{"compound": "Ir2Mg2NbTiZn2", "space_group": "P-4m2", "method": "SevenNet-0 (machine-learned potential)", "remark": "without LO-TO splitting", "highest-frequency Γ mode without LO–TO splitting [cm^-1]": 272}
{"compound": "Al2Co3Ir2Pt", "space_group": "Pmmm", "method": "PET-OMat-S (machine-learned potential)", "remark": "without LO-TO splitting", "highest-frequency Γ mode without LO–TO splitting [cm^-1]": 325}
{"compound": "Al3As5In4N2", "space_group": "R3m", "method": "PET-MAD-S 1.6 (machine-learned potential)", "remark": "without LO-TO splitting", "highest-frequency Γ mode without LO–TO splitting [cm^-1]": 713}
{"compound": "Ru4Ta5W", "space_group": "P4/mmm", "method": "PET-OMat-S (machine-learned potential)", "remark": "without LO-TO splitting", "highest-frequency Γ mode without LO–TO splitting [cm^-1]": 196}
{"compound": "BaLiSeF", "space_group": "P4/nmm", "method": "GGA-PBEsol", "remark": "without LO-TO splitting", "highest-frequency Γ mode without LO–TO splitting [cm^-1]": 402}
{"compound": "ordered Cd0.5Zn0.5Te", "space_group": "R3m", "system": "-3% biaxial strain in the (0001) plane", "method": "GGA-PBEsol", "remark": "without LO-TO splitting", "highest-frequency Γ mode without LO–TO splitting [cm^-1]": 183}
{"compound": "Sc4Zn5Zr", "space_group": "P4/mmm", "method": "HSE", "remark": "without LO-TO splitting", "highest-frequency Γ mode without LO–TO splitting [cm^-1]": 219}
{"compound": "HfFeGe", "space_group": "P63/mmc", "method": "MACE-MPA-0 (machine-learned potential)", "remark": "without LO-TO splitting", "highest-frequency Γ mode without LO–TO splitting [cm^-1]": 251}
{"compound": "CuGe4", "space_group": "P3_121", "method": "SevenNet-0 (machine-learned potential)", "remark": "without LO-TO splitting", "highest-frequency Γ mode without LO–TO splitting [cm^-1]": 197}
{"compound": "AlAsLaP", "space_group": "Cm", "method": "PET-OMat-S+D3(BJ) (machine-learned potential)", "remark": "without LO-TO splitting", "highest-frequency Γ mode without LO–TO splitting [cm^-1]": 452}
{"compound": "lanthanum oxyorthosilicate", "space_group": "C2/c", "system": "+1.5% biaxial strain in the (001) plane", "method": "r²SCAN", "remark": "without LO-TO splitting", "highest-frequency Γ mode without LO–TO splitting [cm^-1]": 934}
{"compound": "MgPd5Al2", "space_group": "I4/mmm", "method": "EAM (force field)", "remark": "doubtful: it relaxed to a cell whose proportions differ from the given one's by over 8%; without LO-TO splitting", "highest-frequency Γ mode without LO–TO splitting [cm^-1]": 343}